Computed values

1. amorphous InGaZnO_x (In/Ga/Zn molar ratio 4/1/1), O atom (bonded to 1 In, 1 Ga and 1 Zn; 3.60 Å from the defect) at interstitial H (charge +1; as a hydroxyl; nearest metals Zn at 2.4 Å, Ga at 2.5 Å, In at 2.6 Å, In at 2.8 Å and In at 2.9 Å): HSE06 on r²SCAN geometries (remark: such values missed their lab check; a learned potential made the glass) nuclear quadrupole coupling constant C_Q of ¹⁷O 6.12 MHz
2. amorphous gallium zinc oxide with an atomic Ga:Zn ratio of 5:1, O atom (bonded to 3 Ga; 3.93 Å from the defect) at an O vacancy (charge 0; the missing O was bonded to 3 Ga; nearest metals Ga at 1.5 Å, Ga at 1.6 Å, Ga at 2.1 Å, Ga at 3.6 Å and Ga at 3.7 Å): r²SCAN (remark: such values missed their lab check; a learned potential made the glass; the sign means little, as η is near 1) nuclear quadrupole coupling constant C_Q of ¹⁷O -4.30 MHz, η (EFG) 0.96
3. amorphous InGaZnO_x (In/Ga/Zn molar ratio 3/2/1), O atom (of a hydroxyl; neighbours Ga at 1.99 Å (which has 5 O), Ga at 2.04 Å (6 O); H at 0.984 Å; 0.98 Å from the defect) at interstitial H (charge -1; as a hydroxyl; nearest metals Zn at 2.4 Å, Ga at 2.4 Å, Ga at 2.5 Å, Ga at 2.7 Å and In at 2.9 Å): LAK on r²SCAN geometries (remark: such values missed their lab check; a learned potential made the glass; metals trap two of the electrons, and in HSE06 such forms are almost never as stable as charge +1; includes a lasting rearrangement of the glass) nuclear quadrupole coupling constant C_Q of ¹⁷O -5.80 MHz, η (EFG) 0.45
4. amorphous gallium zinc oxide with an atomic Ga:Zn ratio of 1:1, O atom (bonded to 4 Zn; 3.14 Å from the defect) at an O vacancy (charge 0; the missing O was bonded to 2 Ga and 2 Zn; nearest metals Ga at 1.2 Å, Ga at 1.6 Å, Zn at 2.4 Å, Zn at 2.4 Å and Zn at 3.4 Å): HSE06 on r²SCAN geometries (remark: such values missed their lab check; a learned potential made the glass) nuclear quadrupole coupling constant C_Q of ¹⁷O -1.56 MHz